Calculated properties

Co4Pt3Mn2 (No. 12) was studied in GGA-PBEsol, where its density of states N(E) averaged over approximately E_F ± 0.4 eV equals 1.366 states/eV per atom, its spin polarization near the Fermi level equals -11.89 %, its ω_max(Γ) of the simulation cell equals 268.8 cm-1 and its largest local spin magnetic moment μ_spin equals 3.002 μB. Within r²SCAN, the La3PtTe2(100) surface (No. 139) (6.7 Å film) is found to have a calculated bandgap energy of 0.0 eV.